First-principles data

- wurtzite GaN (P63mc), Li on Ga's site next to O on N's site, charge +1, spin 1, about C1 symmetry, nucleus: Ga with 4 N at 1.93 to 1.95 Å, 1.95 Å from the atom with the most spin, the 3rd highest in isotropic coupling's size of 3 such: HSE06 (remark: the isotropic part lacks core polarization) isotropic hf interaction constant a of ⁶⁹Ga -50.9 MHz, Ga-69 dipolar hyperfine constant A_dip (A∥ = A_iso + 2A_dip) 0.98 MHz